Computed values

## (-111) face of monoclinic-phase HfO2 hydroxylated to 2.3 terminal and 2.3 bridging OH nm⁻² with 2.3 coadsorbed H2O nm⁻², surface Hf atom (bonded to 6 O, and to Cl of the adsorbate; 1.9 Å below the adsorbate-free surface's top heavy atom; one of 2 alike) beside reacted Si2Cl6 (split into Cl4Si2 (on O) and 2 × Cl (on Hf)), surface coverage 0.76 nm⁻²
PBEsol ΔSCF on r2SCAN+rVV10 geometries results
remark: its lab check passed, but had no case like this; its calibration, in a metal, may not carry over; other products may be lower; less sure for a transition metal in a compound
E_B(Hf 4f7/2) (adsorbate-free surface E_vac = 0, calibrated to one experimental line): 20.59 eV